DFT results

SrAu5Ga (I-4m2), (100) surface, 7.1 Å film; r²SCAN; average nearest-neighbor distance 2.699 Å; extent of the slab's atomic coordinates along the surface normal 5.710 Å; shortest nearest-neighbor distance 2.638 Å
PdIn2 (Fm-3m), (111) surface, 18.3 Å film; r²SCAN; average nearest-neighbor distance 2.758 Å; extent of the slab's atomic coordinates along the surface normal 16.47 Å; shortest nearest-neighbor distance 2.748 Å
hexagonal ZrAgAl (10$\bar{1}$0) (No. 189), 11.7 Å slab; r²SCAN; average nearest-neighbor distance 2.671 Å; extent of the slab's atomic coordinates along the surface normal 10.21 Å; shortest nearest-neighbor distance 2.575 Å
tetragonal AuGaSe$_{2}$ (101) (No. 84), 13.2 Å slab; HSE06; average nearest-neighbor distance 2.396 Å; extent of the slab's atomic coordinates along the surface normal 12.89 Å; shortest nearest-neighbor distance 2.249 Å
h-BN (P63/mmc), sheet, 2 layers; r2SCAN+rVV10; average nearest-neighbor distance 1.444 Å; out-of-plane distance between the outermost atoms 3.302 Å; mean interlayer distance 3.300 Å
cubic AuAg$_{3}$In$_{8}$ (111) (No. 221), 7.6 Å slab; r²SCAN; average nearest-neighbor distance 2.825 Å; extent of the slab's atomic coordinates along the surface normal 5.731 Å; shortest nearest-neighbor distance 2.800 Å
rhombohedral Ge$_{5}$Si$_{4}$C (11$\bar{2}$0) (No. 160), 3.8 Å slab; r²SCAN; average nearest-neighbor distance 2.226 Å; extent of the slab's atomic coordinates along the surface normal 3.366 Å; shortest nearest-neighbor distance 1.841 Å
rhombohedral ZnAl$_{4}$As$_{4}$Se (11$\bar{2}$0) (No. 160), 6.0 Å slab; HSE06; average nearest-neighbor distance 2.416 Å; extent of the slab's atomic coordinates along the surface normal 4.461 Å; shortest nearest-neighbor distance 2.348 Å
Pd7Au3 (C2/m), (110) surface, 7.6 Å film; r²SCAN; average nearest-neighbor distance 2.730 Å; extent of the slab's atomic coordinates along the surface normal 6.619 Å; shortest nearest-neighbor distance 2.716 Å
rhombohedral Sr$_{2}$NiCu (11$\bar{2}$0) (No. 160), 8.3 Å slab; r²SCAN; average nearest-neighbor distance 2.662 Å; extent of the slab's atomic coordinates along the surface normal 6.274 Å; shortest nearest-neighbor distance 2.290 Å
rhombohedral Nb$_{2}$W$_{2}$O$_{11}$ (No. 166), 2D slab, 1L; HSE06+D3; average nearest-neighbor distance 1.808 Å; out-of-plane distance between the outermost atoms 9.147 Å; a-axis length 5.657 Å
tetragonal Nb$_{8}$Ni (100) (No. 139), 19.1 Å slab; r²SCAN; average nearest-neighbor distance 2.704 Å; extent of the slab's atomic coordinates along the surface normal 17.41 Å; shortest nearest-neighbor distance 2.342 Å